Computed values

| Compound | Symmetry | System | observed | Method | Remark | Surface energy [J/m²] |
|---|---|---|---|---|---|---|
| Sc2ZrN2 | R-3m | (11-20) surface, 8.0 Å film | - | HSEsol | doubtful: it includes the strain energy of another functional's geometry | 2.28 |
| CrAl8 | No. 139 | (001) facet, t_film = 5.9 Å | - | GGA-PBEsol | - | 1.36 |
| Rb2CdSbH | P21/m | (010) surface, 7.1 Å film | - | r²SCAN | - | 0.31 |
| NbTi5C6 | No. 12 | (010) facet, t_film = 4.6 Å | - | HSE | doubtful: it includes the strain energy of another functional's geometry | 4.10 |
| ZrWGe | No. 62 | (001) facet, t_film = 12.4 Å | - | HSE | doubtful: it includes the strain energy of another functional's geometry | 2.47 |
| PtZn3 | I4/mmm | (100) surface, 9.5 Å film | - | HSE | doubtful: it includes the strain energy of another functional's geometry | 1.23 |
| SrTiF6 | R-3m | (11-20) surface, 14.3 Å film | - | r²SCAN | - | 0.19 |
| Rh3Sn | No. 221 | (111) facet, t_film = 6.8 Å | - | WC | doubtful: it includes the strain energy of another functional's geometry | 1.54 |
| PbGeTeO6 | No. 149 | (11-20) facet, t_film = 10.2 Å | - | r²SCAN | - | 1.00 |
| ScSnTe | No. 129 | (001) facet, t_film = 8.8 Å | - | LDA | - | 0.60 |
| ZrPtGe | No. 62 | (001) facet, t_film = 15.3 Å | - | mBEEF | doubtful: it includes the strain energy of another functional's geometry | 2.20 |
| LaRhGe | No. 109 | (110) facet, t_film = 12.2 Å | - | r²SCAN | - | 1.12 |
| CsMnBiCl6 | No. 149 | (11-20) facet, t_film = 13.7 Å | - | GGA-PBEsol | - | 0.16 |
| SrNi2P2 | No. 139 | (100) facet, t_film = 15.6 Å | - | MACE-MPA-0 (machine-learned potential) | - | 1.06 |
| Sc3CuO | No. 63 | (110) facet, t_film = 12.5 Å | - | r²SCAN | - | 1.47 |
| TlHgCl3 | No. 62 | (100) facet, t_film = 9.1 Å | - | HSE | doubtful: it includes the strain energy of another functional's geometry | 0.12 |
| In4GaAs5 | No. 82 | (100) facet, t_film = 19.0 Å | - | WC | doubtful: it includes the strain energy of another functional's geometry | 0.81 |
| Nb4VGa3 | No. 140 | (101) facet, t_film = 8.9 Å | - | r²SCAN+SOC | doubtful: it includes the strain energy of another functional's geometry | 2.33 |
| zinc monoselenide | No. 160 | (11-20) facet, t_film = 4.0 Å | ZnSe (F-43m): surface energy 0.6 J/m² ((110) face, fracture energy, fracture experiments) | HSE | - | 0.27 |
| Sc2PdSi2 | No. 127 | (100) facet, t_film = 9.5 Å | - | PET-OMAD-S (machine-learned potential) | - | 1.74 |
| SrCaMgAsSb | Cmc21 | (110) surface, 8.7 Å film | - | HSE | - | 0.89 |
| MgSn2Sb2 | No. 36 | (100) facet, t_film = 9.5 Å | - | LDA | doubtful: it includes the strain energy of another functional's geometry | 0.51 |
| Mg2Rh3In | Cmmm | (100) surface, 11.0 Å film | - | BEEF-vdW | doubtful: it includes the strain energy of another functional's geometry | 1.55 |
| Na4LiI5 | No. 71 | (001) facet, t_film = 11.2 Å | - | HSE | - | 0.21 |